{"formula": "Co₃PdZr₂Si₄", "sg": "C222, No. 21", "xc": "DFT-PBEsol", "bulk modulus B [GPa]": 193}
{"formula": "KTlCl₄", "sg": "I4₁/a, No. 88", "case": "(001)-oriented surface, d_slab = 11.3 Å", "xc": "hybrid DFT (HSE06)", "average nearest-neighbour interatomic distance [Å]": 2.571, "film thickness measured between the outermost atomic centers [Å]": 10.56, "shortest interatomic distance d_min [Å]": 2.428}
{"formula": "AgTeI", "sg": "C2/m", "case": "(110) surface, 11.7 Å film", "xc": "hybrid DFT (HSE06)", "remark": "doubtful: it includes the strain energy of another functional's geometry", "surface energy [J/m²]": 0.3}
{"formula": "Cd3S2Te", "sg": "Imm2", "case": "(100) surface, 8.5 Å film", "xc": "HISS+SOC", "ionisation energy [eV]": 6.5}
{"formula": "HfGeO₄", "sg": "P4/nbm, No. 125", "case": "substitutional yttrium impurity at the hafnium site, 1/8 substitution", "xc": "DFT (r2SCAN)", "remark": "doubtful", "energy of substitution [eV]": 2.2}
{"formula": "Zr₂MoGe₂", "sg": "P4/mbm, No. 127", "xc": "hybrid DFT (HSE06)", "cell volume per atom [Å³ per atom]": 18}
{"formula": "Ti₂IrAl₈", "sg": "P4/mmm, No. 123", "xc": "hybrid DFT (HSE06)", "density of electronic states g(E) within roughly 0.4 eV on either side of the Fermi level [states/eV per atom]": 0.350}
{"formula": "Rh2NiZn3", "sg": "P-3m1", "xc": "HSE12s", "calculated E_gap [eV]": 0.0}
{"formula": "SrMgPd₂Ga", "sg": "I-4m2, No. 119", "case": "(100)-oriented surface, d_slab = 6.3 Å", "xc": "mBEEF", "density of electronic states g(E) within roughly 0.2 eV on either side of the Fermi level [states/eV per atom]": 0.495}
{"formula": "TaW4", "sg": "I4/m", "case": "(100) surface, 10.7 Å film", "xc": "DFT (r2SCAN)", "average nearest-neighbour interatomic distance [Å]": 2.679, "film thickness measured between the outermost atomic centers [Å]": 9.504, "shortest interatomic distance d_min [Å]": 2.583}
{"formula": "MgCdSeTe", "sg": "Cc", "case": "(010) surface, 13.2 Å film", "xc": "DFT (r2SCAN)", "ionisation energy [eV]": 6.0}
{"formula": "MgCu₄P₂", "sg": "P4₂/mnm, No. 136", "case": "(001)-oriented surface, d_slab = 7.4 Å", "xc": "hybrid DFT (HSE06)", "density of electronic states g(E) within roughly 0.2 eV on either side of the Fermi level [states/eV per atom]": 0.304}
{"formula": "La₂Pd₂Pb", "sg": "P4/mbm, No. 127", "case": "substitutional aluminum impurity at the lead site, 1/6 substitution", "xc": "rev-vdW-DF2", "density of electronic states g(E) within roughly 0.4 eV on either side of the Fermi level [states/eV per atom]": 0.610}
{"formula": "RuRh₂Pt", "sg": "I-4m2, No. 119", "case": "(100)-oriented surface, d_slab = 7.6 Å", "xc": "r2SCAN+SOC", "surface energy [J/m²]": 2.7}
{"formula": "Ni3Cu2Ga", "sg": "C2/m", "xc": "DFT-PBEsol", "cell volume per atom [Å³ per atom]": 11}
{"formula": "HfTi₂In", "sg": "P4/mmm, No. 123", "case": "substitutional zinc impurity at the indium site, 1/8 substitution", "xc": "OFR2", "remark": "doubtful: it includes the strain energy of another functional's geometry", "energy of substitution [eV]": 0.3}
{"formula": "Hf₅Te₄Se₄", "sg": "C2/m, No. 12", "xc": "DFT-PBEsol", "cell volume per atom [Å³ per atom]": 25}
{"formula": "Sn2PtSe6", "sg": "P-31m", "xc": "r2SCAN+rVV10", "calculated E_gap [eV]": 1.1}
{"formula": "SrMg₆Zn₄", "sg": "P-6m2, No. 187", "xc": "DFT-PBEsol", "density of electronic states g(E) within roughly 0.4 eV on either side of the Fermi level [states/eV per atom]": 0.378}
{"formula": "Ta₄GaAlC₂", "sg": "P-6m2, No. 187", "xc": "DFT-PBEsol", "formation energy [eV atom⁻¹]": -0.6}
{"formula": "Sr₅N₂Se₂", "sg": "C2/m, No. 12", "xc": "MACE-MPA-0 (machine-learned potential)", "bulk modulus B [GPa]": 44}
{"formula": "Sb₄SSeTe₄", "sg": "Cm, No. 8", "case": "two-dimensional crystal, thickness of 2 layers", "xc": "HSE06@PBE", "remark": "doubtful", "ionisation energy [eV]": 4.5}
{"formula": "MgZr₂Sn", "sg": "I4/mmm, No. 139", "case": "(100)-oriented surface, d_slab = 8.6 Å", "xc": "DFT-PBEsol", "workfunction [eV]": 3.9}
{"formula": "TaSiC₂", "sg": "Cm, No. 8", "case": "(010)-oriented surface, d_slab = 6.5 Å", "xc": "r2SCAN+SOC", "remark": "doubtful: it includes the strain energy of another functional's geometry", "surface energy [J/m²]": 2.0}
{"formula": "CrRh₃Pt₂", "sg": "Cm, No. 8", "xc": "DFT-PBEsol", "average distance from Rh to its 12 nearest neighbors [Å]": 2.682, "average distance from Pt to its 12 nearest neighbors [Å]": 2.713}
{"formula": "VCrIr₆", "sg": "P-6m2, No. 187", "case": "neutral vanadium antisite on the iridium site (site 1 of 2), pure-element reservoirs, 24-atom supercell", "xc": "MACE-MPA-0 (machine-learned potential)", "defect formation energy [eV]": -0.6}
{"formula": "two-layer pseudowollastonite (CaSiO₃)", "sg": "C2/c, No. 15", "case": "substitutional lead impurity at the silicon site (site 1 of 2), 1/6 substitution", "xc": "WC", "calculated largest spacing between adjacent energy levels near the Fermi level [eV]": 2.520, "calculated gap between the highest occupied and lowest unoccupied levels [eV]": 2.520}
{"formula": "ZrS", "sg": "P4/nmm, No. 129", "case": "substitutional bromine impurity at the sulfur site, 1/16 substitution", "xc": "vdW-DF-cx", "remark": "doubtful: it includes the strain energy of another functional's geometry", "energy of substitution [eV]": 2.0}
{"formula": "HfZr₃S₇Se", "sg": "P3m1, No. 156", "case": "neutral selenium antisite on the sulfur site (site 3 of 7), 36-site supercell", "xc": "HSE06+D3(BJ)", "calculated largest spacing between adjacent energy levels near the Fermi level [eV]": 1.208, "calculated gap between the highest occupied and lowest unoccupied levels [eV]": 1.208}
{"formula": "MgIn₂Se₄", "sg": "I-42m, No. 121", "case": "(101)-oriented surface, d_slab = 15.5 Å", "xc": "r2SCAN+SOC", "ionisation energy [eV]": 6.2}
{"formula": "Nb₃Ni₅Sb₅", "sg": "C2, No. 5", "xc": "SevenNet-l3i5 (machine-learned potential)", "minimum optical phonon frequency ω_min at the Γ point (imaginary modes negative) [cm⁻¹]": 66.31}
{"formula": "MoW3Rh8", "sg": "Cm", "xc": "DFT-PBEsol", "density of electronic states g(E) within roughly 0.4 eV on either side of the Fermi level [states/eV per atom]": 0.726, "shear modulus (VRH average) [GPa]": 160.7, "VRH-averaged elastic modulus E [GPa]": 412.0, "maximum phonon frequency at Γ (simulation cell) [cm⁻¹]": 269.1, "energy of mixing ΔE_mix (reference states: MoRh₂ and WRh₂, both in space group Cmcm) [meV/atom]": -0.239, "ν (Hill average)": 0.282}